[r2SCAN] orthorhombic TbWC₂ [Pnma]: rigidity modulus = 121 GPa, Young's modulus E = 306 GPa
[r2SCAN] hexagonal LaCuSi [P6₃/mmc]: rigidity modulus = 48 GPa, Young's modulus E = 121 GPa
[r2SCAN] rhombohedral CdGa₄As₄S [R3m]: rigidity modulus = 40 GPa, Young's modulus E = 100 GPa
[r2SCAN+U] orthorhombic Sr₂Mn₂O₅ [Pbam]: rigidity modulus = 81 GPa, Young's modulus E = 199 GPa
[r2SCAN] L12 PtCu₃: rigidity modulus = 62 GPa, Young's modulus E = 167 GPa
[r2SCAN+rVV10] Ti2Zn3Al3 [Pmmm]: rigidity modulus = 88 GPa, Young's modulus E = 212 GPa
[r2SCAN] orthorhombic Zr₃GaC [Cmcm]: rigidity modulus = 95 GPa, Young's modulus E = 232 GPa
[r2SCAN+rVV10] orthorhombic KCuZrS₃ [Cmcm]: rigidity modulus = 31 GPa, Young's modulus E = 76 GPa